Computed values

Within r2SCANh, Mg2NbO3(BO3) [R3] is found to have a calculated band gap of 5.77 eV.